The V_Te^× defect (site 3 of 4) in triclinic BiSbSeTe2 (space group P1) (30-atom cell, from the pure elements) was studied in PBEsol, where its formation energy E_f equals 1.36 eV. Within PET-OMat-S (machine-learned potential), a neutral N interstitial in InAlN2 (space group P3m1) (36-atom cell, from the pure elements) is found to have a formation energy E_f of 2.86 eV. A neutral O interstitial in InCuGa2O4 (space group P-6m2) (32-atom cell, from the pure elements) was studied in MACE-MPA-0 (machine-learned potential), where its formation energy E_f equals -1.51 eV. The Sc_In^× defect in orthorhombic InSc2N3 (space group Immm) (30-atom cell, from the pure elements) was studied in PBE (remark: doubtful: it includes the strain energy of another functional's geometry), where its formation energy E_f equals -5.02 eV. Within LDA, a neutral Al-on-As antisite (site 2 of 2) in Al4SbAs3 (space group P-42m) (under +1.5% of biaxial strain in the (001) plane, 64-atom cell, from the pure elements) (remark: doubtful: it includes the strain energy of another functional's geometry) is found to have a formation energy E_f of 3.14 eV. A neutral O vacancy (next to 2 Ta) in K2TaNbO6 (space group P4/mmm) (40-atom cell, from the pure elements) was studied in MACE-MPA-0 (machine-learned potential), where its formation energy E_f equals 4.98 eV. Within RPBE, the V_Sc^× defect (site 2 of 2) in rhombohedral Al2Sc3N5 (space group R-3m) (40-atom cell, from the pure elements) (remark: doubtful: it includes the strain energy of another functional's geometry) is found to have a formation energy E_f of 8.48 eV. Within PBE, the Si_i^× defect in fluorite-type CoSi2 (24-atom cell, Si-rich) is found to have a formation energy E_f of 2.11 eV. Within PBEsol, the V_As^× defect in trigonal Al3PAsSb (space group P3m1) (24-atom cell, from the pure elements) is found to have a formation energy E_f of 3.67 eV. A neutral Pt vacancy (next to 8 Pt and 4 Ru) in RuPt4 (space group I4/mmm) (25-atom cell, Pt-rich) was studied in PBEsol (remark: doubtful: it includes the strain energy of another functional's geometry), where its formation energy E_f equals 2.14 eV. The As_i^× defect in zinc-blende InAs (space group F-43m) (32-atom cell, As-rich) was studied in PBE, where its formation energy E_f equals 2.51 eV. A neutral Sb-on-Al antisite in InAlPSb (space group P3m1) (36-atom cell, from the pure elements) was studied in PBEsol (remark: doubtful), where its formation energy E_f equals 1.92 eV. A neutral W-on-Mo antisite (site 2 of 3) in WMoSi4 (space group P2) (36-atom cell, from the pure elements) was studied in PBEsol, where its formation energy E_f equals 0.60 eV. The Ti_Ga^× defect in hexagonal Ga3Ti2Hf3 (space group P63/mcm) (32-atom cell, from the pure elements) was studied in AM05 (remark: doubtful: it includes the strain energy of another functional's geometry), where its formation energy E_f equals 1.77 eV. The Se_Ag^× defect in cubic AgSe (space group F-43m) (32-atom cell, Se-rich) was studied in PBE+D3(BJ), where its formation energy E_f equals 0.11 eV. The B_i^× defect in trigonal CoTiGe (space group P31m) (27-atom cell, from the pure elements) was studied in MACE-MPA-0 (machine-learned potential), where its formation energy E_f equals 1.47 eV. A neutral Cu-on-Sn antisite in Cu3Sn (space group P63/mmc) (24-atom cell, Cu-rich) was studied in BLYP (remark: doubtful: it includes the strain energy of another functional's geometry), where its formation energy E_f equals -0.25 eV. Within MACE-MPA-0+D3(BJ) (machine-learned potential), a neutral O vacancy (3-fold site) in H4CdZnO4 (space group P2/m) (30-atom cell, from the pure elements) is found to have a formation energy E_f of 3.63 eV. The V_Si^× defect (site 1 of 2) in R8 Si (32-atom cell, from the pure elements) was studied in MACE-MPA-0 (machine-learned potential), where its formation energy E_f equals 0.94 eV. The V_Ga^× defect (next to 2 As and 2 P) in monoclinic Al3Ga2P3As2 (space group Cm) (30-atom cell, from the pure elements) was studied in PBEsol, where its formation energy E_f equals 4.10 eV. Within PBE, the V_O^× defect (site 13 of 14) in monoclinic SiO2 (space group Cm) (36-atom cell, O-rich) (remark: doubtful) is found to have a formation energy E_f of 5.34 eV. Within PBEsol, the S_Pb^× defect (site 2 of 6) in monoclinic Pb6SSe3Te2 (space group Pm) (24-atom cell, from the pure elements) is found to have a formation energy E_f of 2.08 eV. The V_N^× defect (site 3 of 3) in monoclinic Zr6CN5 (space group P2/m) (24-atom cell, from the pure elements) was studied in LDA (remark: doubtful: it includes the strain energy of another functional's geometry), where its formation energy E_f equals 4.46 eV. Within PET-OMAD-S (machine-learned potential), a neutral N-on-C antisite in TaWCN (space group Pmm2) (32-atom cell, from the pure elements) is found to have a formation energy E_f of -0.90 eV.